Computed values

RPBE//r2SCAN+rVV10 run on bare (110) surface of InP, etch step *PH + HCl(g) → Cl (on 1 In) + *PH-H (HCl splitting its H-Cl bond; once the site has reacted with 1 HCl), 1.47 nm² slab model (remark: not checked against measurements; other bonds change too) finished: energy of the same dissociation from the separated reactants to its lowest product found, which may be bonded otherwise than in the equation = -0.26 eV
r2SCAN+rVV10 run on bare In0.5Ga0.5As(110) surface, etch step *InCl2 + Cl2(g) → *InCl2-Cl + Cl (on 1 As and 1 In), where Cl is shared with In (Cl2 splitting its Cl-Cl bond; once the site has reacted with 2 Cl2), A = 1.46 nm² per surface cell (remark: not checked against measurements; the alloy is an ordered stand-in) finished: reaction energy of the same dissociation from separated reactants to the lowest-energy product found (bonding may differ from the equation) = -2.77 eV